Crystal; Symmetry; Case; Theory; Remark; Result; expt.
PtSrTeO₆; P312; -; r²SCANh+SOC; -; calculated minimum direct band gap 3.561 eV; -
SnSi₆C; Pm; (100) in-plane biaxial strain of -1.5%; SOGGA; -; "strain energy 6.063 meV/atom; average in-plane normal stress (+ tensile, − compressive) -3.613 GPa"; -
manganese (Mn); R-3m; (0001) in-plane biaxial strain of -2%; MEAM (force field); without LO-TO splitting; top zone-centre optical mode 209 cm^-1; -
CrPbF₆; R-3; same cell size and shape as PbMoF₆; DFT (r2SCAN); doubtful: it relaxed to a cell whose proportions differ from the given one's by over 8%; lowest optical phonon frequency at Γ (imaginary shown as negative) -39.05 cm^-1; -
ordered Hf₀.₅Ti₀.₅Au; P4mm; under 7.5 GPa pressure; DFT (LDA); -; V/N 17 A^3/atom; -
MoSnO4; P213; -; DFT-PBEsol; -; V/N 16 A^3/atom; -
In4GaSb5; R3m; -; PET-OMat-S (machine-learned potential); -; "elastic stiffness coefficient c44 15.82 GPa; Poisson's ratio (Hill) 0.302; empirical Vickers hardness estimate 2.676 GPa; longitudinal sound velocity vl (polycrystalline) 3.419 km s⁻¹; aggregate shear-wave velocity VS 1.819 km s⁻¹; θD from the mean sound velocity 184.5 K"; -
AlZr₂Sc; I-4m2; -; PET-OMAD-S (machine-learned potential); -; "G_VRH 44.22 GPa; aggregate Young's modulus Y (VRH) 112.5 GPa; elastic stiffness coefficient c11 121.3 GPa; elastic stiffness coefficient c12 76.19 GPa; elastic stiffness coefficient c13 54.30 GPa; elastic stiffness coefficient c33 129.5 GPa"; -
LaHS₂; P2₁/m; uniaxially strained by -3% along [100]; HISS; -; V/N 22 A^3/atom; -
Fr₆Te₂SeS; P3; -; hybrid DFT (HSE06); doubtful: it includes the strain energy of another functional's geometry; enthalpy of formation -1.0 eV atom⁻¹; -
CdK₂GeS₄; C2; -; DFT-PBEsol; -; "lowest optical phonon frequency at Γ (imaginary shown as negative) 55.78 cm^-1; one-third of the trace of the high-frequency dielectric tensor 4.682; direction-averaged n(0) 2.164"; -
S; Cmme; at 0.5 GPa; HSE06+D3; -; calculated minimum direct band gap 1.827 eV; -
Ga₂Si₂S₃O₃; P1; same cell size and shape as Al₂Si₂S₃O₃; DD-r²SCANH; -; calculated minimum direct band gap 3.642 eV; -
MoGeC₂; P3m1; -; DFT-PBEsol; -; "elastic stiffness coefficient c33 413.4 GPa; elastic stiffness coefficient c44 60.97 GPa; Poisson's ratio (Hill) 0.324; longitudinal sound velocity vl (polycrystalline) 6.949 km s⁻¹; aggregate shear-wave velocity VS 3.546 km s⁻¹; θD from the mean sound velocity 513.8 K"; -
MgCd2Cl6; C2/m; -; r²SCAN+D3(BJ); -; electron effective mass m* 0.43 mₑ; -
AlCsS₂; C2/c; +2.4% [010] uniaxial strain, lateral dimensions fixed; hybrid DFT (HSE06); -; calculated band gap 4.3 eV; -
Rh₄YMg; F-43m; -; optB88-vdW; -; electronic DOS in a window of about ±0.2 eV centered on the Fermi energy 0.790 states/eV per atom; -
ZnCdBe₂Te₄; P3m1; -; hybrid DFT (HSE06); -; calculated minimum direct band gap 2.262 eV; -
Ga2Al2As3Sb; C2; -; HISS; -; "calculated minimum direct band gap 1.875 eV; hole eff. mass (directional harmonic avg.) 0.201 mₑ; G_VRH 46.30 GPa; aggregate Young's modulus Y (VRH) 115.0 GPa; Poisson's ratio (Hill) 0.241; empirical Vickers hardness estimate 6.991 GPa"; -
LiNaK₂SSe; Pmm2; +1% biaxial strain parallel to (100), zero out-of-plane strain; PET-MAD-S 1.6+D3(BJ) (machine-learned potential); -; "strain energy 0.980 meV/atom; average in-plane normal stress (+ tensile, − compressive) 0.627 GPa"; -
InCu₂Ca₂; Immm; -; DFT-PBEsol; -; lowest optical phonon frequency at Γ (imaginary shown as negative) 87.64 cm^-1; -
Na2AgBi; Cmcm; -; SevenNet-0 (machine-learned potential); -; lowest optical phonon frequency at Γ (imaginary shown as negative) 39.89 cm^-1; -
HfLaSr₂O₆; C2/m; -; HSEsol; doubtful: a missing or small moment may come from starting with too little spin, or none; electronic DOS in a window of about ±0.4 eV centered on the Fermi energy 0.731 states/eV per atom; -
TaRuBi; F-43m; -; DFT-PBEsol; -; "elastic stiffness coefficient c44 51.59 GPa; Poisson's ratio (Hill) 0.352; longitudinal sound velocity vl (polycrystalline) 4.311 km s⁻¹; aggregate shear-wave velocity VS 2.060 km s⁻¹; θD from the mean sound velocity 253.3 K"; -
Pt₂YMg; Fm-3m; -; PET-OMAD-S (machine-learned potential); -; V/N 18 A^3/atom; -
AlScGe2O7; C2; -; DFT (r2SCAN); without LO-TO splitting; top zone-centre optical mode 949 cm^-1; -
Sr₂SiGeO₆; P2₁; same cell size and shape as Ba₂SiGeO₆; DFT (r2SCAN); without LO-TO splitting; top zone-centre optical mode 1006 cm^-1; -
Cr₆S; P-31m; -; GAM; -; lowest optical phonon frequency at Γ (imaginary shown as negative) 100.9 cm^-1; -
germanium ditelluride (GeTe₂); P4₁2₁2; -; GLLB-SC; -; calculated band gap 0.9 eV; GeTe2 (phase not stated): optical gap 0.84 eV (film, annealed at 60 °C, partly crystallised, Tauc plot)
1T-palladium ditelluride; -; +2% [11-20] uniaxial strain, lateral dimensions fixed; rev-vdW-DF2; -; lowest optical phonon frequency at Γ (imaginary shown as negative) 73.99 cm^-1; -
Hf₃Si₂; P4/mbm; (001) in-plane biaxial strain of +0.5%; vdW-DF-cx; -; V/N 18 A^3/atom; -
L12 Pd₃Ti; -; +3% [111] uniaxial strain, lateral dimensions fixed; MEAM (force field); -; lowest optical phonon frequency at Γ (imaginary shown as negative) 118.1 cm^-1; -